[rev-vdW-DF2] Al4PAsSb2 (P3m1): hole conductivity effective mass (directional harmonic mean) = 0.249 m_0
[DFT (PBEsol)] InTi3 (P4/mmm): resistivity–mean free path product in the basal plane = 8.104 10⁻¹⁶ Ω m², ρ × λ parallel to the c axis = 21.47 10⁻¹⁶ Ω m²